Computed values

a-HfO2 (6.7 OH/nm²), reaction O-H* + Hf(MeCp)2Me2 → O-Hf(MeCp)Me2* + MeCpH (Hf(MeCp)2Me2 = dimethylbis(methylcyclopentadienyl)hafnium) at a full inhibitor layer of acetylacetone (enol) (bound by Hacac + OH* → C5H7O2* + H2O; 3.3 per nm²), cell footprint 1.19 nm²
functional: HSE06-D3(BJ)//r²SCAN+rVV10
remark: not checked against measurements; from a constrained structure, not a true saddle; one patch of a glass that a learned potential made
transition-state energy (relative to the separated reactants): 4.16 eV
activation barrier (from the adsorbed state): 4.94 eV
shift of the transition-state energy by the inhibitor (inhibited less uninhibited surface, each at its best site): 4.32 eV

bare (0001) face of cobalt, reaction Mo(PhEt)2 → C16H19Mo* + H* (by C-H scission; Mo(PhEt)2 = bis(ethylbenzene)molybdenum), cell footprint 1.47 nm²
functional: r²SCAN+rVV10
remark: this method missed its lab check on barriers; a higher saddle may lie on the way; a lower path may exist; a structure isn't fully relaxed
transition-state energy (relative to the separated reactants): -1.56 eV

amorphous SiO2 with 4.1 OH per nm², reaction O-[C3H9Si]* + ZrCp(NMe2)3 → O-Zr(C5H5)(NMe2)2* + [C3H9Si]NMe2 (ZrCp(NMe2)3 = (cyclopentadienyl)tris(dimethylamido)zirconium) at a full inhibitor layer of (dimethylamino)trimethylsilane (bound by SiMe3(NMe2) + H* → SiC3H9* + C2H7N; 2.8 per nm²), less one molecule per cell,, 1.45 nm² cell
functional: ωB97M-V//r²SCAN+rVV10
remark: not checked against measurements; a higher saddle may lie on the way; from a constrained structure, not a true saddle; one patch of a glass that a learned potential made; the slab has a lower form
transition-state energy (relative to the separated reactants): 1.78 eV
activation barrier (from the adsorbed state): 2.61 eV

TiN (100), bare, reaction RuO4 → RuO3* + O* at a full inhibitor layer of 1,2,4-triazole (bound by triazole → C2H2N3* + ½ H2; 5.6 per nm²), 1.78 nm² slab cell, gas phase at 10 Pa
functional: transition-state theory on optB88-vdW//r²SCAN+rVV10
remark: not checked against measurements; from a constrained structure, not a true saddle; the top may be a constrained point on the way into the layer; with estimated vibrations
log10 of the rate constant of the reaction from the adsorbed state in s⁻¹ (250 °C): -2.8
log10 of the reaction probability per collision (250 °C): -14.1

bare (111) face of copper, reaction HfCl4 → HfCl3* + Cl* at a full inhibitor layer of ethanol (bound by EtOH → C2H5O* + ½ H2; 4.7 per nm²), 1.48 nm² slab cell, gas phase at 10 Pa
functional: transition-state theory on rev-vdW-DF2//r²SCAN+rVV10
remark: not checked against measurements; an inhibitor lifts off the surface, over an unknown barrier; from a constrained structure, not a true saddle; includes a rearrangement of the surface; the inhibitors move aside, over an unknown barrier; the top may be a constrained point on the way into the layer; with estimated vibrations
Arrhenius activation energy of the reaction from the adsorbed state (250 °C): 0.49 eV
log10 of the rate constant of the reaction from the adsorbed state in s⁻¹ (250 °C): 8.4
log10 of the reverse rate constant in s⁻¹ (250 °C): -11.5
log10 of the reaction probability per collision (250 °C): -6.2

bare (110) face of molybdenum, MoF6 adsorbed on a full inhibitor layer of acetylacetone (enol) (bound by Hacac → C5H7O2* + ½ H2; 3.3 per nm²), cell footprint 1.54 nm²
functional: transition-state theory on r²SCAN+rVV10
remark: not checked against measurements; each molecule is taken to wait as the bound ion; the adsorbed precursor is ionized, so this holds only at about one per cell; with estimated vibrations
Arrhenius activation energy of molecular desorption (400 °C): 1.54 eV
log10 of the prefactor of molecular desorption in s⁻¹ (400 °C): 15.3
log10 of the rate constant of molecular desorption in s⁻¹ (250 °C): 0.4
log10 of the rate constant of molecular desorption in s⁻¹ (400 °C): 3.8
log10 of the rate constant of molecular desorption in s⁻¹ (550 °C): 5.9

bare (0001) face of ruthenium, reaction C4H7O2* → C4H7O* + O* at a full inhibitor layer of butanoic acid (bound by nPrCOOH → C4H7O2* + ½ H2; 6.3 per nm²), cell footprint 1.57 nm²
functional: transition-state theory on rev-vdW-DF2//r²SCAN+rVV10
remark: r2SCAN+rVV10 missed its lab check on layers' densities and losses; the products may lie far above their lowest places; with estimated vibrations
log10 of the reverse rate constant in s⁻¹ (250 °C): 9.5

bare (110) face of tungsten, MoO2Br2 adsorbed on a full inhibitor layer of butanethiol (bound by BuSH → C4H9S* + ½ H2; 6.1 per nm²), less one molecule per cell,, cell footprint 1.48 nm²
functional: transition-state theory on rev-vdW-DF2//r²SCAN+rVV10
remark: not checked against measurements; it binds more strongly between the inhibitors; the adsorbed precursor is ionized, so this holds only at about one per cell; the reference layer relaxed to a lower form; with estimated vibrations
Arrhenius activation energy of molecular desorption (400 °C): 0.74 eV
log10 of the rate constant of molecular desorption in s⁻¹ (250 °C): 9.9
log10 of the rate constant of molecular desorption in s⁻¹ (400 °C): 11.5
log10 of the rate constant of molecular desorption in s⁻¹ (550 °C): 12.5

bare (111) face of platinum, reaction C5H4N* + H2O → pyridine + OH* at a full inhibitor layer of pyridine (bound by pyridine → C5H4N* + ½ H2; 4.2 per nm²), cell footprint 1.67 nm²
functional: r²SCAN+rVV10
H-C distance at the transition state (a bond that the reaction forms): 1.23 Å
O-H distance at the transition state (a bond that the reaction breaks): 1.52 Å
C-Pt distance at the transition state (a bond that the reaction breaks): 2.15 Å
N-Pt distance at the transition state (a bond that the reaction breaks): 2.06 Å
lower bound on the transition state's imaginary frequency: 523 cm-1
zero-point correction to the transition-state energy (relative to the separated reactants): -0.06 eV

amorphous MoO3 with 4.1 OH per nm² (a model of molybdenum's native oxide), reaction O-H* + MoO2Cl2 → O-MoO2Cl* + HCl at a full inhibitor layer of pyridine (bound by pyridine → C5H4N* + H*; 2.0 per nm²), less one molecule per cell,, 1.46 nm² cell
functional: rev-vdW-DF2//r²SCAN+rVV10
remark: not checked against measurements; a lower path may exist; from a constrained structure, not a true saddle; its electronic state is in doubt; one patch of a glass that a learned potential made; the constraint may raise the top
activation barrier (from the adsorbed state): 1.09 eV

β-Si3N4(0001) with 6.0 OH and 6.0 NH per nm², carrying the product of O-H* + MoCp2H2 → O-MoH(C5H5)2* + H2, H2 adsorbed, 1.50 nm² cell
functional: optB88-vdW//r²SCAN+rVV10
remark: not checked against measurements; the slab has a lower form
molecular adsorption energy (negative if bound): -0.10 eV

a-Al2O3 (7.2 OH/nm²), reaction SiHCl3 → SiHCl2* + Cl* (with one of the surface's OH pulled off it and onto the Si, so that the unit has no bond to the surface), cell footprint 1.11 nm²
functional: r²SCAN+rVV10
remark: one patch of a glass that a learned potential made; other bonds change too; the slab has a lower form
Bader charge of the reacting Al atom at the transition state: 2.60 e
Bader charge of the reacting O atom at the transition state: -1.52 e
Bader charge of the reacting Si atom at the transition state: 3.01 e
Bader charge of the reacting Cl atom at the transition state: -0.76 e